Calculated properties

Al4S4SeTe in C2/m, no. 12, using the Ga4S4SeTe cell parameters by PBEsol -> reflectivity R(λ = 589 nm) 45.82 %, 589 nm refractive index 3.700, imaginary part of the refractive index at 589 nm 2.286, 193 nm refractive index 1.733, imaginary part of the refractive index at 193 nm 2.299
Sn2Cd6S7Se in P3m1, no. 156 by r²SCAN -> reflectivity R(λ = 589 nm) 23.41 %, 589 nm refractive index 2.750, imaginary part of the refractive index at 589 nm 0.547, 193 nm refractive index 1.856, imaginary part of the refractive index at 193 nm 1.510
Mn3WO6 in R-3, no. 148 by PBEsol (remark: not the ground state; doubtful: two programs disagree under PBEsol) -> reflectivity R(λ = 589 nm) 14.37 %, imaginary part of the refractive index at 589 nm 0.761, imaginary part of the refractive index at 193 nm 1.242
Mg2Zr2CoPdIn2 in P-4m2, no. 115 by PBEsol -> reflectivity R(λ = 589 nm) 52.42 %, 589 nm refractive index 3.136, imaginary part of the refractive index at 589 nm 3.042, 193 nm refractive index 1.350, imaginary part of the refractive index at 193 nm 2.342
Fe2Co3Ge in P-3m1, no. 164 by PBEsol (remark: doubtful: two programs disagree under PBEsol) -> reflectivity R(λ = 589 nm) 55.45 %, 589 nm refractive index 3.227, imaginary part of the refractive index at 589 nm 3.333, imaginary part of the refractive index at 193 nm 1.785
PbSnO3 in R3c by HSE06+BSE -> reflectivity R(λ = 589 nm) 18.91 %, 589 nm refractive index 2.539
PdNi2Si2 in I4/mmm, at 2 GPa by r²SCAN -> reflectivity R(λ = 589 nm) 58.85 %, 589 nm refractive index 2.952, imaginary part of the refractive index at 589 nm 3.616, 193 nm refractive index 1.696, imaginary part of the refractive index at 193 nm 1.990
Ag3GeS4 in Pmn21 by PBEsol -> reflectivity R(λ = 589 nm) 19.07 %, 589 nm refractive index 2.505, imaginary part of the refractive index at 589 nm 0.311, 193 nm refractive index 2.212, imaginary part of the refractive index at 193 nm 1.585
Pb2ScBiSn2O9 in Cmmm by HSE06+BSE -> reflectivity R(λ = 589 nm) 20.66 %, 589 nm refractive index 2.667
TiWNi2Si2 in P21/m by PBEsol -> reflectivity R(λ = 589 nm) 52.28 %, 589 nm refractive index 3.591, imaginary part of the refractive index at 589 nm 3.004, 193 nm refractive index 1.999, imaginary part of the refractive index at 193 nm 2.002
As2SSe2 in C2/m, no. 12 by HSE06+D3(BJ) -> reflectivity R(λ = 589 nm) 44.03 %, 589 nm refractive index 4.613, imaginary part of the refractive index at 589 nm 1.208, 193 nm refractive index 1.296, imaginary part of the refractive index at 193 nm 2.104 [experimental value: As2SSe2 (amorphous): refractive index = 2.7 (at 1550 nm)]
Hf2Ni4ZnGa in P-3m1, no. 164, uniaxially strained by +1.6% along [1-100], zero transverse strain by r²SCAN -> reflectivity R(λ = 589 nm) 46.73 %, 589 nm refractive index 2.627, imaginary part of the refractive index at 589 nm 2.564, 193 nm refractive index 1.385, imaginary part of the refractive index at 193 nm 2.189
TiNi4Au in F-43m, no. 216, under 10 GPa pressure by MGGAC -> reflectivity R(λ = 589 nm) 62.04 %, 589 nm refractive index 2.894, imaginary part of the refractive index at 589 nm 3.916, 193 nm refractive index 1.105, imaginary part of the refractive index at 193 nm 1.812
Mg4ZrAg5 in P4/mmm, no. 123 by LAK -> reflectivity R(λ = 589 nm) 55.65 %, 589 nm refractive index 2.382, imaginary part of the refractive index at 589 nm 3.169, 193 nm refractive index 0.847, imaginary part of the refractive index at 193 nm 1.476
MgVCo4Ga2 in P4/mmm, no. 123 by OFR2 -> reflectivity R(λ = 589 nm) 57.98 %, 589 nm refractive index 4.300, imaginary part of the refractive index at 589 nm 3.584, 193 nm refractive index 1.666, imaginary part of the refractive index at 193 nm 1.958
B19 TiPt in Pmma, no. 51, [010] axis strained uniaxially by +1.5% by PBEsol -> reflectivity R(λ = 589 nm) 49.18 %, 589 nm refractive index 3.372, imaginary part of the refractive index at 589 nm 2.725, 193 nm refractive index 1.508, imaginary part of the refractive index at 193 nm 2.511
ZrTaGaC in P-3m1, no. 164 by MS1 -> reflectivity R(λ = 589 nm) 48.69 %, 589 nm refractive index 3.618, imaginary part of the refractive index at 589 nm 2.623, 193 nm refractive index 2.019, imaginary part of the refractive index at 193 nm 2.240
Ti2Zr2O in P4/mmm, no. 123, biaxial ε∥ = -1.6%, (110) plane by r²SCAN -> reflectivity R(λ = 589 nm) 58.47 %, 589 nm refractive index 3.346, imaginary part of the refractive index at 589 nm 3.652, 193 nm refractive index 1.048, imaginary part of the refractive index at 193 nm 1.863
ZrRuSi in P-62m, no. 189, +3.6% shear, axes [1-100] and [0001] by PBEsol -> reflectivity R(λ = 589 nm) 55.95 %, 589 nm refractive index 4.176, imaginary part of the refractive index at 589 nm 3.336, 193 nm refractive index 1.965, imaginary part of the refractive index at 193 nm 1.852
Mg2AgO6Br in R3, on the lattice of Mg2AgO6I by r²SCAN (remark: doubtful: the cell's symmetry or starting geometry may have kept it from a lower structure) -> reflectivity R(λ = 589 nm) 27.03 %, 589 nm refractive index 2.531, imaginary part of the refractive index at 589 nm 1.185, 193 nm refractive index 1.314, imaginary part of the refractive index at 193 nm 1.732
YbFCl in P4/nmm, no. 129 by HSE06+BSE -> reflectivity R(λ = 589 nm) 9.328 %, 589 nm refractive index 1.879
Sc2TiC2 in C2/m, no. 12, using the Sc2MnC2 cell parameters by r²SCAN -> reflectivity R(λ = 589 nm) 38.38 %, 589 nm refractive index 2.747, imaginary part of the refractive index at 589 nm 1.947, 193 nm refractive index 1.814, imaginary part of the refractive index at 193 nm 1.783
Sc4AlInSi4 in P4/m, +4.5% shear strain between [110] and [001] by r²SCAN -> reflectivity R(λ = 589 nm) 52.11 %, 589 nm refractive index 3.816, imaginary part of the refractive index at 589 nm 2.946, 193 nm refractive index 1.573, imaginary part of the refractive index at 193 nm 2.425
MgTiCdGa in Pmmm, no. 47, biaxial ε∥ = -0.5%, (010) plane by vdW-DF2 -> reflectivity R(λ = 589 nm) 52.65 %, 589 nm refractive index 3.873, imaginary part of the refractive index at 589 nm 2.996, 193 nm refractive index 0.389, imaginary part of the refractive index at 193 nm 2.126